At the HSE06 on r2SCAN+rVV10 geometries level, a substrate-free HfO2 film 2 cation layers thick, cut parallel to the (111) plane of the monoclinic P21/c crystal (double-sided H2O adsorption, 4 per side per 49 Å² cell) (remark: not checked against measurements) shows an E_rel w.r.t. monoclinic P21/c bulk and H2O(g) at 0 K of -55.8 meV per cation.
At the r2SCAN meta-GGA level, an O atom (bonded to 2 In and 1 Ga; to 3 In and 1 Ga without the defect; 3.06 Å from the defect) at an O vacancy holding one H (charge -1; as H on metal; the missing O was bonded to 2 In and 1 Ga; nearest metals In at 1.4 Å, In at 1.9 Å, Ga at 2.2 Å, In at 3.4 Å and In at 3.4 Å) in amorphous In-Ga oxide (In:Ga = 2:1) (remark: not checked against measurements; a learned potential made the glass; metals trap two of the electrons, and in HSE06 such forms are almost never as stable as charge +1; without the cell's charged background, about 0.2 eV higher per unit of positive charge; with the core hole its sign may differ) shows an O 1s binding energy shift without final-state effects, relative to the O average in the defect-free film of -0.33 eV and an initial-state O 1s core-level binding energy shift relative to the same atom in the defect-free structure of -0.56 eV.